compound, space group, case, method, result
β-MgPd3, -, neutral Pd vacancy, r2SCAN with the RPA's correction, Pd vacancy formation energy with RPA correction 1.53 eV
tetragonal W5Mo3 (113) surface, No. 123, -, r2SCAN meta-GGA, WF 4.05 eV